{"compound": "Zn2Cd3SnO6", "space_group": "P3m1, #156", "method": "PBEsol", "density of states within about 0.4 eV of the Fermi level [states/eV per atom]": 0.069}
{"compound": "Al2B4N5P", "space_group": "Cm, #8", "system": "at 1.5 GPa", "method": "PBEsol", "density of states within about 0.4 eV of the Fermi level [states/eV per atom]": 0.089}
{"compound": "cementite-type Pd3P", "system": "+0.8% [010] uniaxial strain", "method": "PBEsol", "density of states within about 0.4 eV of the Fermi level [states/eV per atom]": 0.385, "energy relative to the unstrained cell [meV/atom]": 0.304, "uniaxial stress, positive in tension [GPa]": 1.036}
{"compound": "TaCrTe4", "space_group": "P2/m, #10", "system": "(010)-layered antiferromagnetic order", "method": "vdW-DF-cx", "density of states within about 0.4 eV of the Fermi level [states/eV per atom]": 0.405, "largest spin moment on one atom [μB]": 2.687}
{"compound": "CdFeCr4S8", "space_group": "F-43m", "method": "PBE", "remark": "not the ground state", "density of states within about 0.4 eV of the Fermi level [states/eV per atom]": 0.379, "spin polarisation near the Fermi level [%]": -28.31, "largest spin moment on one atom [μB]": 3.093}
{"compound": "Mo3TiSe3Te5", "space_group": "P3m1, #156", "system": "-1.5% equibiaxial strain in (0001)", "method": "optB88-vdW", "density of states within about 0.4 eV of the Fermi level [states/eV per atom]": 0.338}
{"compound": "GaIn3N2As2", "space_group": "P-4m2, #115", "method": "PBE+D3", "density of states within about 0.4 eV of the Fermi level [states/eV per atom]": 0.172}
{"compound": "Ru9Nb2Ta", "space_group": "P-3m1, #164", "method": "PBEsol", "density of states within about 0.4 eV of the Fermi level [states/eV per atom]": 1.099}
{"compound": "Nb4SeTe7", "space_group": "Pm, #6", "method": "rev-vdW-DF2", "remark": "doubtful", "density of states within about 0.4 eV of the Fermi level [states/eV per atom]": 0.763}
{"compound": "FeSb", "space_group": "P63/mmc, #194", "system": "(10-10)-layered antiferromagnetic order", "method": "LDA", "density of states within about 0.4 eV of the Fermi level [states/eV per atom]": 0.891, "largest spin moment on one atom [μB]": 1.973}
{"compound": "perovskite VSrO3", "method": "WC", "density of states within about 0.4 eV of the Fermi level [states/eV per atom]": 0.320}
{"compound": "NiNa2Cl4", "space_group": "I41/amd, #141", "system": "(001)-layered antiferromagnetic order", "method": "PBE", "remark": "doubtful", "density of states within about 0.4 eV of the Fermi level [states/eV per atom]": 0.504}
{"compound": "Ni7Al2Ga2", "space_group": "P-6m2", "system": "-3% biaxial strain in the (0001) plane", "method": "PBE", "density of states within about 0.4 eV of the Fermi level [states/eV per atom]": 0.572, "energy relative to the unstrained cell [meV/atom]": 27.65, "mean in-plane stress, positive in tension [GPa]": -12.32}
{"compound": "TiZrGe2", "space_group": "Pmmn, #59", "method": "PBE", "density of states within about 0.4 eV of the Fermi level [states/eV per atom]": 0.494}
{"compound": "Sn3Ge2C9", "space_group": "R3m, #160", "system": "at 1.5 GPa", "method": "vdW-DF2", "density of states within about 0.4 eV of the Fermi level [states/eV per atom]": 0.122}
{"compound": "CuYLaO4", "space_group": "Aem2, #39", "system": "+2.4% biaxial strain in (010), no Poisson relaxation", "method": "PBE", "density of states within about 0.4 eV of the Fermi level [states/eV per atom]": 0.159, "energy relative to the unstrained cell [meV/atom]": 12.78, "mean in-plane stress, positive in tension [GPa]": 6.393}
{"compound": "TiZr3Hf3N7", "space_group": "I4mm, #107", "system": "-3.6% biaxial strain in (100), no Poisson relaxation", "method": "PBE", "density of states within about 0.4 eV of the Fermi level [states/eV per atom]": 0.318, "energy relative to the unstrained cell [meV/atom]": 65.31, "mean in-plane stress, positive in tension [GPa]": -26.95}
{"compound": "Cd6S3Se2Te", "space_group": "P4/mmm, #123", "method": "r2SCAN", "remark": "doubtful", "density of states within about 0.4 eV of the Fermi level [states/eV per atom]": 0.091}
{"compound": "NbW3S8", "space_group": "P-6m2, #187", "system": "-1.5% equibiaxial strain in (0001)", "method": "r²SCAN+rVV10", "remark": "doubtful", "density of states within about 0.4 eV of the Fermi level [states/eV per atom]": 0.180}
{"compound": "MoVSSeTe2", "space_group": "P3m1, #156", "system": "at 1 GPa", "method": "LDA", "density of states within about 0.4 eV of the Fermi level [states/eV per atom]": 0.385, "spin polarisation near the Fermi level [%]": -19.56, "largest spin moment on one atom [μB]": 0.691}
{"compound": "TiZr2N3", "space_group": "P2/m, #10", "method": "PBE", "density of states within about 0.4 eV of the Fermi level [states/eV per atom]": 0.379}
{"compound": "L11 PtPd", "method": "WC", "remark": "doubtful", "density of states within about 0.4 eV of the Fermi level [states/eV per atom]": 1.524}
{"compound": "Ni3S4", "space_group": "Fd-3m", "system": "-1.6% biaxial strain in the (001) plane", "method": "PBEsol", "density of states within about 0.4 eV of the Fermi level [states/eV per atom]": 0.570, "energy relative to the unstrained cell [meV/atom]": 5.058, "mean in-plane stress, positive in tension [GPa]": -3.418}
{"compound": "ZnCoO2", "space_group": "P3m1, #156", "system": "+2.4% equibiaxial strain in (0001)", "method": "PBEsol", "remark": "doubtful", "density of states within about 0.4 eV of the Fermi level [states/eV per atom]": 0.535, "spin polarisation near the Fermi level [%]": -82.67}
{"compound": "Pd3Cu2Au4Sb3", "space_group": "P3m1, #156", "method": "vdW-DF", "density of states within about 0.4 eV of the Fermi level [states/eV per atom]": 0.469}
{"compound": "MoTeO6", "space_group": "Pmn21, #31", "system": "-0.5% equibiaxial strain in (010)", "method": "rev-vdW-DF2", "remark": "doubtful", "density of states within about 0.4 eV of the Fermi level [states/eV per atom]": 0.168}
{"compound": "Ni4GeSi", "space_group": "Pmmn, #59", "system": "-1.6% [010] uniaxial strain", "method": "PBE", "density of states within about 0.4 eV of the Fermi level [states/eV per atom]": 0.543, "energy relative to the unstrained cell [meV/atom]": 2.452, "uniaxial stress, positive in tension [GPa]": -4.490}
{"compound": "VNb2Ta3N6", "space_group": "Pm, #6", "system": "-3% equibiaxial strain in (100)", "method": "PBE", "density of states within about 0.4 eV of the Fermi level [states/eV per atom]": 0.120, "energy relative to the unstrained cell [meV/atom]": 44.24, "mean in-plane stress, positive in tension [GPa]": -23.15}
{"compound": "WTa2C3", "space_group": "C2/m, #12", "method": "revPBE", "density of states within about 0.4 eV of the Fermi level [states/eV per atom]": 0.360}
{"compound": "MnZnTe2", "space_group": "Pmmm, #47", "system": "+0.75% equibiaxial strain in (010)", "method": "revTPSS", "density of states within about 0.4 eV of the Fermi level [states/eV per atom]": 0.251, "largest spin moment on one atom [μB]": 4.064}
{"compound": "Sn3TiS4Te4", "space_group": "C2/m, #12", "system": "[100]–[010] shear strain: +1.8%", "method": "LDA", "density of states within about 0.4 eV of the Fermi level [states/eV per atom]": 0.445}
{"compound": "Co8SiGe3", "space_group": "Imm2", "system": "at 16 GPa", "method": "LDA", "density of states within about 0.4 eV of the Fermi level [states/eV per atom]": 1.059}